{"compound": "Hf–O bond cleavage in HfF3-OHf(OH)3 (a cluster model of HfO2) by H3PO4 in aqueous solution", "system": "3 additional explicit waters, etchant concentration 1 mol/L, via initial coordination of the entering group to the metal", "method": "ωB97M-V/SMD//B3LYP-D4", "remark": "this method missed its lab check; includes the metal's uptake of water; the metal may hold too few waters; forms with a further bridge, which can be much lower, were left out", "relative Gibbs energy of the pre-reactive complex (25 °C, separated reactants as zero) [kJ/mol]": -111.1, "free-energy difference at 25 °C (first intermediate, with the bond intact and a non-water entering group attached to the metal, minus separated reactants) [kJ/mol]": -158.7, "Gibbs free energy change from the isolated reactants to the second transition state (hydrogen transfer) at 25 °C [kJ/mol]": -142.2, "Gibbs free energy of the second intermediate (bond intact, new non-water ligand on the metal) relative to the separated reactants at 25 °C [kJ/mol]": -169.4, "ΔG‡ for Hf-O bond cleavage via TS3 measured from the separated reactants at 25 °C [kJ/mol]": -116.2, "relative Gibbs energy of the post-reaction complex (25 °C, separated reactants as zero) [kJ/mol]": -127.5}